DFT results

1. monoclinic CaGa4O7 (20-1) on top of rhombohedral MgCO3 (10-14): r2SCAN+rVV10 work of separation W_sep 0.94 J/m², shortest interfacial contact distance 1.99 Å, interface dipole -0.12 eV